Simulation summary

At the r2SCAN ΔSCF level, a Ga atom (with a share of the trapped electrons; neighbours O at 1.82, 1.89 and 1.90 Å; nearest metal Zn at 2.41 Å; 2.09 Å from the defect) at an O vacancy holding one H (charge -1; as H on metal; the missing O was bonded to 2 Ga and 2 Zn; nearest metals Zn at 1.9 Å, Ga at 2.1 Å, Ga at 2.1 Å, Zn at 2.2 Å and Zn at 3.2 Å) in amorphous ternary oxide containing gallium and zinc in a mole ratio of 1 to 1 (remark: not checked against measurements; a learned potential made the glass; metals trap two of the electrons, and in HSE06 such forms are almost never as stable as charge +1; without the cell's charged background, about 0.2 eV higher per unit of positive charge) shows a Ga 2p core-level shift (CLS) from the mean Ga binding energy in the pristine film of -1.13 eV.
According to r2SCAN ΔSCF, a Ga atom (neighbours O at 1.83, 1.84, 1.87 and 1.89 Å; nearest metal Ga at 2.78 Å) in amorphous In-Ga-Zn oxide (In:Ga:Zn = 3:1:2) (defect-free, quenched sample 6) (remark: not checked against measurements; a learned potential made the glass) has a Ga 2p core-level shift (CLS) from the mean Ga binding energy in the pristine film of 0.10 eV.